Crystal & Space group & Case & Theory & Result \\
\hline
Ge$_{4}$Hf$_{2}$Ni$_{4}$Ti & Immm, no. 71 & +1.6% [010] uniaxial strain & SG4 & cell volume per atom 14.3 Å³ per atom \\
Pt$_{3}$Zn$_{4}$ & R-3m, no. 166 & - & SevenNet-l3i5 (machine-learned potential) & E$_{form}$ -0.49 eV per atom \\
Cd$_{4}$Se$_{5}$Zn & I-4, no. 82 & - & DFT-PBEsol & E$_{form}$ -0.58 eV per atom \\
HfS$_{2}$Se$_{2}$Ti & Cm, no. 8 & - & r²SCAN+rVV10 & E$_{form}$ -1.57 eV per atom \\